Calculated properties

PET-MAD-S 1.6+D3(BJ) (machine-learned potential) gives C₁₀H₁₀I₄N₂Pt (C2/m, #12) a frequency of the lowest Γ-point optical mode (negative values denote imaginary frequencies) of 31.62 cm⁻¹.
MACE-MPA-0 (machine-learned potential) predicts that Pb7In3O2 (Cmmm) has a frequency of the lowest Γ-point optical mode (negative values denote imaginary frequencies) of -119.6 cm⁻¹.
PET-OMat-S (machine-learned potential) gives Au₄Ga₃Sb (I4/mmm, #139) a frequency of the lowest Γ-point optical mode (negative values denote imaginary frequencies) of -40.71 cm⁻¹.
DFT-PBEsol gives PbGeAs2O8 (C2/m) a frequency of the lowest Γ-point optical mode (negative values denote imaginary frequencies) of -36.48 cm⁻¹, an average electronic part of the relative permittivity of 4.050 and a n∞ (orientational average) of 2.013.
PET-OMAD-S (machine-learned potential) gives CaC₂ (P-1, #2) a frequency of the lowest Γ-point optical mode (negative values denote imaginary frequencies) of 231.8 cm⁻¹.
MACE-MPA-0 (machine-learned potential) gives KZr₂PbO₆ (C2/c, #15) a frequency of the lowest Γ-point optical mode (negative values denote imaginary frequencies) of -152.3 cm⁻¹.
SevenNet-0 (machine-learned potential) predicts that KAg₃HgC₆N₆ (P312, #149) has a frequency of the lowest Γ-point optical mode (negative values denote imaginary frequencies) of 26.72 cm⁻¹.
DFT (LDA) gives Hf₂TiV₂Se₁₀ (P-3m1, #164) a frequency of the lowest Γ-point optical mode (negative values denote imaginary frequencies) of 17.96 cm⁻¹.
Tersoff (force field) predicts that GeSi5 (P-3m1) (+2% uniaxial strain along [0001]) has a frequency of the lowest Γ-point optical mode (negative values denote imaginary frequencies) of 65.31 cm⁻¹.
MACE-MPA-0 (machine-learned potential) predicts that SrSnHf2O6 (R3) has a frequency of the lowest Γ-point optical mode (negative values denote imaginary frequencies) of 94.24 cm⁻¹.
SevenNet-l3i5 (machine-learned potential) predicts that BaAuAg (C2/m, #12) has a frequency of the lowest Γ-point optical mode (negative values denote imaginary frequencies) of 23.41 cm⁻¹.
PET-OMAD-S (machine-learned potential) gives BaNiSe₃ (P6₃/mmc, #194) a frequency of the lowest Γ-point optical mode (negative values denote imaginary frequencies) of 35.99 cm⁻¹.
PET-OMat-S (machine-learned potential) gives Lu2TeS (P63/mmc) a frequency of the lowest Γ-point optical mode (negative values denote imaginary frequencies) of 57.71 cm⁻¹.
SevenNet-0 (machine-learned potential) predicts that Li₃POSe₃ (Cm, #8) has a frequency of the lowest Γ-point optical mode (negative values denote imaginary frequencies) of 52.15 cm⁻¹.
PET-OMat-S+D3(BJ) (machine-learned potential) predicts that Cd₂Hg₃Te₅ (I-4m2, #119) has a frequency of the lowest Γ-point optical mode (negative values denote imaginary frequencies) of 17.12 cm⁻¹.
PET-OMat-S (machine-learned potential) predicts that MoCo3Si5 (P3m1) has a frequency of the lowest Γ-point optical mode (negative values denote imaginary frequencies) of 107.0 cm⁻¹.